Simulation summary

Task: estimate the G0W0@ωB97X-D3(BJ)//ωB97X-D3(BJ) result for gaseous Zn(OMe)2 (name: dimethoxozinc) (remark: not checked against measurements).
Answer: binding energy of occupied level 14, counted from the highest, with levels of like energy grouped 30.0 eV

Task: estimate the G0W0@ωB97X-D3(BJ)//ωB97X-D3(BJ) result for gaseous ZnH(NiPr2) (name: (diisopropylamido)hydridozinc) (remark: not checked against measurements).
Answer: binding energy of occupied level 14, counted from the highest, with levels of like energy grouped 15.1 eV, binding energy of occupied level 15, counted from the highest, with levels of like energy grouped 15.6 eV, binding energy of occupied level 16, counted from the highest, with levels of like energy grouped 16.0 eV, binding energy of occupied level 17, counted from the highest, with levels of like energy grouped 16.7 eV, binding energy of occupied level 18, counted from the highest, with levels of like energy grouped 16.8 eV and binding energy of occupied level 19, counted from the highest, with levels of like energy grouped 16.9 eV

Q: What does G0W0@ωB97X-D3(BJ)//ωB97X-D3(BJ) give for gaseous InH2(OiPr) (name: dihydrido(isopropoxo)indium) (remark: not checked against measurements)?
A: The binding energy of occupied level 14, counted from the highest, with levels of like energy grouped is 23.7 eV, the binding energy of occupied level 15, counted from the highest, with levels of like energy grouped is 24.8 eV, the binding energy of occupied level 16, counted from the highest, with levels of like energy grouped is 24.9 eV and the binding energy of occupied level 17, counted from the highest, with levels of like energy grouped is 29.6 eV.

Task: estimate the G0W0@ωB97X-D3(BJ)//ωB97X-D3(BJ) result for gaseous Al(hfac) (name: (hexafluoroacetylacetonato)aluminium) (remark: not checked against measurements).
Answer: binding energy of occupied level 14, counted from the highest, with levels of like energy grouped 18.0 eV, binding energy of occupied level 15, counted from the highest, with levels of like energy grouped 19.2 eV, binding energy of occupied level 16, counted from the highest, with levels of like energy grouped 19.5 eV, binding energy of occupied level 17, counted from the highest, with levels of like energy grouped 20.9 eV, binding energy of occupied level 18, counted from the highest, with levels of like energy grouped 21.7 eV and binding energy of occupied level 19, counted from the highest, with levels of like energy grouped 22.6 eV

Task: estimate the G0W0@ωB97X-D3(BJ)//ωB97X-D3(BJ) result for gaseous Al(CH2SiMe3)Cl2 (name: dichloro(trimethylsilylmethyl)aluminium) (remark: not checked against measurements).
Answer: binding energy of occupied level 14, counted from the highest, with levels of like energy grouped 21.7 eV, binding energy of occupied level 15, counted from the highest, with levels of like energy grouped 22.3 eV, binding energy of occupied level 16, counted from the highest, with levels of like energy grouped 23.4 eV and binding energy of occupied level 17, counted from the highest, with levels of like energy grouped 24.8 eV

Q: What does G0W0@ωB97X-D3(BJ)//ωB97X-D3(BJ) give for gaseous InCl3(py) (name: trichloro(pyridine)indium) (remark: not checked against measurements)?
A: The binding energy of occupied level 14, counted from the highest, with levels of like energy grouped is 19.2 eV, the binding energy of occupied level 15, counted from the highest, with levels of like energy grouped is 22.0 eV, the binding energy of occupied level 16, counted from the highest, with levels of like energy grouped is 23.3 eV, the binding energy of occupied level 17, counted from the highest, with levels of like energy grouped is 23.5 eV, the binding energy of occupied level 18, counted from the highest, with levels of like energy grouped is 24.0 eV and the binding energy of occupied level 19, counted from the highest, with levels of like energy grouped is 25.0 eV.

Q: What does G0W0@ωB97X-D3(BJ)//ωB97X-D3(BJ) give for gaseous AsMe2(tBu) (name: (tert-butyl)dimethylarsine) (remark: not checked against measurements)?
A: The binding energy of occupied level 14, counted from the highest, with levels of like energy grouped is 22.2 eV, the binding energy of occupied level 15, counted from the highest, with levels of like energy grouped is 23.0 eV and the binding energy of occupied level 16, counted from the highest, with levels of like energy grouped is 25.4 eV.

Q: What does G0W0@ωB97X-D3(BJ)//ωB97X-D3(BJ) give for gaseous In(MeCp)Me2 (name: dimethyl(methylcyclopentadienyl)indium) (remark: not checked against measurements)?
A: The binding energy of occupied level 14, counted from the highest, with levels of like energy grouped is 20.9 eV, the binding energy of occupied level 15, counted from the highest, with levels of like energy grouped is 21.6 eV, the binding energy of occupied level 16, counted from the highest, with levels of like energy grouped is 23.4 eV, the binding energy of occupied level 17, counted from the highest, with levels of like energy grouped is 23.8 eV, the binding energy of occupied level 18, counted from the highest, with levels of like energy grouped is 23.9 eV and the binding energy of occupied level 19, counted from the highest, with levels of like energy grouped is 24.0 eV.